r2SCAN+U gives A-site-ordered perovskite YCu3Mn4O12 (Im-3) a colour CIELAB (L*) of 58, a colour CIELAB (a*) of 0.00, a colour CIELAB (b*) of -2 and a colour CIELAB (C*) of 2.

r2SCAN meta-GGA predicts that Sc3IrAl3Ge2 (P-62m) has a colour CIELAB (L*) of 75, a colour CIELAB (a*) of 1, a colour CIELAB (b*) of 1 and a colour CIELAB (C*) of 1.

r2SCAN meta-GGA gives Y2TiIr4Si3 (P-4m2) a colour CIELAB (L*) of 73, a colour CIELAB (a*) of 2, a colour CIELAB (b*) of -3 and a colour CIELAB (C*) of 3.

r2SCAN meta-GGA gives Rh5CuIn4 (P4/mmm) a colour CIELAB (L*) of 77, a colour CIELAB (a*) of 1, a colour CIELAB (b*) of 1 and a colour CIELAB (C*) of 2.

r2SCAN meta-GGA gives CaFe3Si2 (P6/mmm) a colour CIELAB (L*) of 76, a colour CIELAB (a*) of 5, a colour CIELAB (b*) of 0.00 and a colour CIELAB (C*) of 5.

r2SCAN meta-GGA predicts that Ta8Nb2Al (P-1) has a colour CIELAB (L*) of 79, a colour CIELAB (a*) of 3, a colour CIELAB (b*) of 7 and a colour CIELAB (C*) of 7.

r2SCAN meta-GGA gives ScTi2Ru (Immm) a colour CIELAB (L*) of 81, a colour CIELAB (a*) of -4, a colour CIELAB (b*) of 6 and a colour CIELAB (C*) of 7.

r2SCAN meta-GGA predicts that PdCu5 (C2/m) has a colour CIELAB (L*) of 84, a colour CIELAB (a*) of 1, a colour CIELAB (b*) of 7 and a colour CIELAB (C*) of 7.

r2SCAN meta-GGA gives Tc2N (P63/mmc) a colour CIELAB (L*) of 80, a colour CIELAB (a*) of -1, a colour CIELAB (b*) of -3 and a colour CIELAB (C*) of 4.

r2SCAN+rVV10 predicts that Sc5SbTe4 (Immm) has a colour CIELAB (L*) of 57, a colour CIELAB (a*) of 1, a colour CIELAB (b*) of -5 and a colour CIELAB (C*) of 5.

r2SCAN meta-GGA gives LiTh2Ir4Si3 (P-4m2) a colour CIELAB (L*) of 74, a colour CIELAB (a*) of 0.00, a colour CIELAB (b*) of -1 and a colour CIELAB (C*) of 1.

r2SCAN meta-GGA gives Y3MgAg2 (P4/mmm) a colour CIELAB (L*) of 76, a colour CIELAB (a*) of 0.00, a colour CIELAB (b*) of 5 and a colour CIELAB (C*) of 5.

r2SCAN meta-GGA gives Fe2Ir3 (R-3m) a colour CIELAB (L*) of 86, a colour CIELAB (a*) of 1, a colour CIELAB (b*) of 4 and a colour CIELAB (C*) of 4.

r2SCAN meta-GGA gives Mg6NiRh2 (P42/mnm) a colour CIELAB (L*) of 77, a colour CIELAB (a*) of 0.00, a colour CIELAB (b*) of 4 and a colour CIELAB (C*) of 4.

r2SCAN meta-GGA gives BaSrAu3 (Cmcm) a colour CIELAB (L*) of 72, a colour CIELAB (a*) of 3, a colour CIELAB (b*) of 6 and a colour CIELAB (C*) of 7.

r2SCAN meta-GGA gives BaAg6In12 (R-3m) a colour CIELAB (L*) of 92, a colour CIELAB (a*) of 1, a colour CIELAB (b*) of 2 and a colour CIELAB (C*) of 2.

r2SCAN meta-GGA predicts that Ca3Pd4Ga4 (I-43m) has a colour CIELAB (L*) of 78, a colour CIELAB (a*) of 16, a colour CIELAB (b*) of 5 and a colour CIELAB (C*) of 17.

r2SCAN meta-GGA gives YbMgGa4 (P-6m2) a colour CIELAB (L*) of 83, a colour CIELAB (a*) of -3, a colour CIELAB (b*) of -5 and a colour CIELAB (C*) of 5.

r2SCAN meta-GGA gives TmOsB4 (Pbam) a colour CIELAB (L*) of 69, a colour CIELAB (a*) of 1, a colour CIELAB (b*) of -2 and a colour CIELAB (C*) of 2.

r2SCAN meta-GGA predicts that LaPtPO (P4/nmm) has a colour CIELAB (L*) of 56, a colour CIELAB (a*) of -8, a colour CIELAB (b*) of -22 and a colour CIELAB (C*) of 24.

r2SCAN meta-GGA gives Sr2Ge3 (Cmcm) a colour CIELAB (L*) of 68, a colour CIELAB (a*) of 8, a colour CIELAB (b*) of -2 and a colour CIELAB (C*) of 9.

r2SCAN meta-GGA predicts that Zr4Pt (I4/m) has a colour CIELAB (L*) of 81, a colour CIELAB (a*) of 2, a colour CIELAB (b*) of 2 and a colour CIELAB (C*) of 3.

r2SCAN meta-GGA predicts that Y5MgZn6 (Immm) has a colour CIELAB (L*) of 76, a colour CIELAB (a*) of 2, a colour CIELAB (b*) of -3 and a colour CIELAB (C*) of 3.

r2SCAN meta-GGA gives BaHfZn4 (P6/mmm) a colour CIELAB (L*) of 76, a colour CIELAB (a*) of 0.00, a colour CIELAB (b*) of 0.00 and a colour CIELAB (C*) of 0.00.